- RuCoSi (P4/nmm): GGA-PBEsol elastic stiffness constant C13 178.9 GPa, elastic stiffness constant C33 461.7 GPa, elastic stiffness constant C44 95.29 GPa, maximum atom-resolved spin moment 0.274 μB, ν (Hill average) 0.326, longitudinal sound velocity v_l (polycrystalline) 6.629 km/s
- Ta2Pb (I4/mmm): GGA-PBEsol elastic stiffness constant C13 104.6 GPa, elastic stiffness constant C33 239.5 GPa, elastic stiffness constant C44 89.46 GPa, ν (Hill average) 0.285, longitudinal sound velocity v_l (polycrystalline) 4.041 km/s, polycrystalline transverse sound velocity 2.216 km/s
- CoPt2Pd2 (I4/mmm): GGA-PBEsol elastic stiffness constant C13 187.8 GPa, elastic stiffness constant C33 312.4 GPa, elastic stiffness constant C44 109.9 GPa, maximum atom-resolved spin moment 1.960 μB, magnetocrystalline anisotropy energy (positive for an easy axis) 0.691 meV atom⁻¹, magneto-crystalline anisotropy energy (MAE) per volume (positive values favour an easy axis) 7.923 MJ/m³
- ZnCdSi2As4 (I-4): PBEsol+D3 elastic stiffness constant C13 64.21 GPa, elastic stiffness constant C33 103.3 GPa, elastic stiffness constant C44 48.62 GPa, ν (Hill average) 0.302, longitudinal sound velocity v_l (polycrystalline) 5.080 km/s, polycrystalline transverse sound velocity 2.703 km/s